DFT results

When gaseous RhI2⁻ (triplet, anion of: rhodium diiodide) is calculated with ωB97X-D3(BJ), the center-to-ligand Rh-I separation is 2.599 Å and the I-Rh-I bond angle is 180 °.

When gaseous RhI(CO)3 (name: tricarbonyliodorhodium) is calculated with ωB97X-D3(BJ), the d(Rh–I) is 2.600 Å, the shortest Rh–C bond length (central atom to ligand) is 1.879 Å, the longest Rh–C distance from the central atom to a ligand is 1.941 Å, the smallest angle between two Rh–C bonds at the same Rh atom is 94 °, the max. bond angle C-Rh-C is 172 ° and the minimum bond angle θ(C–Rh–I) is 86 °.

We ran PBE0-D3(BJ) on gaseous RhI2 (remark: a ground state's spin is unsure) and found that its r(Rh-I) between the central atom and the ligand is 2.516 Å, its central Rh atomic charge from intrinsic atomic orbitals is 0.63 e and its QTAIM atomic charge q(Rh) at the central atom is 0.57 e.

When gaseous RhI3⁻ (quartet, anion of: rhodium triiodide) is calculated with ωB97X-D3(BJ) (remark: a ground state's spin is unsure), the center-to-ligand Rh-I separation is 2.612 Å and the I-Rh-I bond angle is 120 °.